Calculated properties

Crystal  Space group  System  Theory  Result
indium arsenide  F$\bar{4}$3m, cubic  intrinsic stacking fault (ISF) on (111)  DFT (r2SCAN)  dilatation normal to the fault plane 0.014 Å; electron potential energy discontinuity at the fault, positive if higher on the cation-face side 0.024 eV
ZnO  P63mc  inversion domain boundary of the type IDB* on (10-10)  DFT (r2SCAN)  dilatation normal to the fault plane 0.059 Å